Computed values

TiN(111), with a full layer of O in the places of the next N, and H on one O in three versus methylated amorphous SiO2 (a model of SiOCH), with 2.8 Si-CH3 and 1.4 OH per nm², initial uptake of tricarbonyl(trimethylenemethane)ruthenium after the inhibitor bis(dimethylamino)dimethylsilane (100 Pa; a full layer wherever it stays), P_prec = 10 Pa | transition-state theory on optB88-vdW//r2SCAN+rVV10 (no better than guessing on published processes) (remark: r2SCAN+rVV10 missed its lab check on sticking probabilities; first steps on ideal surfaces, not a film's selectivity; one patch of a glass that a learned potential made; the limits are for a further step that takes 1 s or no time; the slab may have a lower form; this approach missed its lab check on selectivity; uptake on SiOCH may be too high; uptake on oxidised TiN is rough) | lower-bound log₁₀ uptake-rate ratio, oxidised TiN/SiOCH, at 150 °C 4.6 | lower-bound log₁₀ uptake-rate ratio, oxidised TiN/SiOCH, at 250 °C 3.6 | lower-bound log₁₀ uptake-rate ratio, oxidised TiN/SiOCH, at 350 °C 1.3 | upper limit of log10 of the uptake rate on oxidized TiN over that on SiOCH at 150 °C 6.9 | upper limit of log10 of the uptake rate on oxidized TiN over that on SiOCH at 250 °C 5.4 | upper limit of log10 of the uptake rate on oxidized TiN over that on SiOCH at 350 °C 4.7